First-principles data

With r2SCAN+rVV10, we obtain for GeTe3Zr3 (I4_132, no. 214) a calculated band gap of 0.00 eV. With HSE06 hybrid DFT, we obtain for CaO5Zr2 (Cmcm, no. 63) a calculated band gap of 5.98 eV. Calculations on Ga2Ge2O7 (C2/c, no. 15) with r2SCAN meta-GGA yield a calculated band gap of 3.46 eV. With HSE06 hybrid DFT, we obtain for Al4AsBi3 (I-42m, no. 121) a calculated band gap of 0.76 eV. Calculations on Bi15Nb16O64Y (P1, no. 1) with r2SCAN meta-GGA yield a calculated band gap of 3.04 eV. With r2SCAN+rVV10, we obtain for CsPrZnTe3 (Cmcm) (remark: 4f levels left out) a calculated band gap of 1.63 eV. In the lab, CsPrZnTe3 (Cmcm) shows a band gap of 2.12 eV (orthorhombic, approximate). Calculations on CuMg2AlSe4 (I-4) with HSE06 hybrid DFT yield a calculated band gap of 2.70 eV. With HSE06 hybrid DFT, we obtain for C6F26FeIrO6Sb4 (P1, no. 1) a calculated band gap of 3.15 eV. With r2SCAN meta-GGA, we obtain for Al6HfLi (P4/mmm, no. 123) a calculated band gap of 0.00 eV. Calculations on calcite-type BGaO3 (R-3c, no. 167) with r2SCAN meta-GGA yield a calculated band gap of 5.03 eV. With r2SCAN meta-GGA, we obtain for CoSnY (Pnma, no. 62) a calculated band gap of 0.00 eV. With HSE06+D3, we obtain for AsCdOPr (P4/nmm, no. 129) (remark: 4f levels left out) a calculated band gap of 1.89 eV.